Computed values

bare Al(111), Hf atom (bonded to 4 Cl, and to 3 Al of the surface) of intact adsorbed HfCl4, coverage 0.91 per nm² by r2SCAN ΔSCF on r2SCAN+rVV10 geometries (remark: not checked against measurements; less sure for a transition metal in a compound) → Hf 4f7/2 CLS relative to Hf coordinated to 4 Cl in an isolated HfCl$_4$ molecule, with the pre-adsorption surface work function added -4.30 eV, initial-state component of the Hf 4f7/2 XPS chemical shift with respect to Hf coordinated by 4 Cl in gaseous HfCl$_4$, after addition of the adsorbate-free substrate's work function -1.09 eV, Hf 4f7/2 binding-energy shift due to final-state effects, relative to hafnium bonded to 4 chlorine atoms in gaseous HfCl$_4$, after adding the work function of the surface without adsorbates -3.21 eV
CuAl$_2$ [No. 140], unsupported Ø 0.83 nm nanowire with [001] axial orientation, made, 18 atoms per unit cell, composition Al$_{12}$Cu$_6$ by r²SCAN (remark: this method missed its lab check on elements' work functions) → Φ 4.62 eV
non-crystalline Ga$_2$O$_3$, O vacancy (charge +1; the missing O was bonded to 3 Ga; nearest metals Ga at 1.7 Å, Ga at 2.0 Å, Ga at 2.8 Å, Ga at 3.1 Å and Ga at 3.4 Å) by HSE06 (remark: not checked against measurements; a learned potential made the glass; it may ionize in a larger cell) → relative energy E$_{rel}$ (zero at the mean of the two neighboring charge states, positive for a never-stable form) 1.42 eV
reaction W((CH3)3CN)2(N(CH3)2)* → W((CH3)3CN)2* + N(CH3)2* on Si-terminated tetragonal WSi2(112) by rev-vdW-DF2 (remark: this method missed its lab check; the barrier may be too low, as DFT didn't follow the whole path) → E$_a$ from the adsorbed reactant 0.32 eV
cubic BAs [F-43m], vacancy of B, in its lowest form at each charge by r²SCAN (remark: not checked against measurements) → relaxation volume ΔV$_{rel}$ of the -2 charge state, Fermi energy at the valence band edge -1.6 Å^3, V$_{rel}$ (q = -2, E$_F$ = CBM) 0.6 Å^3, lowest (most negative or least positive) strain derivative of the formation energy among defect orientations, (001) biaxial tension, charge state -2, Fermi level at the valence band maximum 4 meV/%, largest (most positive) strain derivative of the formation energy among defect orientations, (001) biaxial tension, charge state -2, Fermi level at the valence band maximum 59 meV/%, strain derivative of the defect formation energy for uniaxial stress along [110] (tensile strain positive), charge state -2, E$_F$ at the VBM, minimum over defect orientations 2 meV/%, maximum strain derivative of the defect formation energy over orientations, uniaxial tension along [110], charge state -2, Fermi level at the VBM 29 meV/%
layered hexagonal Al$_{0.67}$Sc$_{0.33}$N doped with 2.08 cat% La, held flat, relaxed lattice parameters and positions (zero stress), one Al$_{31}$Sc$_{16}$LaN$_{48}$ SQS, no configurational averaging by r2SCAN+rVV10 → cell volume per cation 22.24 Å^3, lattice parameter ratio c/a 1.249
SiH$_3$Cl on θ = 0.25 ML O (hcp hollows, 2×2) on Ru(0001), molecularly adsorbed at 0.99 per nm² by rev-vdW-DF2 (remark: at best metastable, as a reacted form is lower in r2SCAN+rVV10) → shortest adsorbate–surface Cl–Ru distance 2.57 Å
gaseous CH3CHNC(CH3)NC(CH2)CH3, 10 Pa in 100 Pa of N2 by unimolecular rate theory on CCSD(T)//PBE0-D3(BJ) (remark: the same calculation in ωB97M-V missed its lab check on main-group rates; faster routes may be missing) → log10 of the upper limit to the total single-step unimolecular decomposition rate in s⁻¹ at 100 °C -25.3, log10 of the upper limit to the total single-step unimolecular decomposition rate in s⁻¹ at 200 °C -15.7, log10 of the upper limit to the total single-step unimolecular decomposition rate in s⁻¹ at 300 °C -9.4, log10 of the upper limit to the total single-step unimolecular decomposition rate in s⁻¹ at 400 °C -5.0, temperature for an upper-limit total one-step unimolecular decomposition rate of 0.01 s⁻¹ 490 °C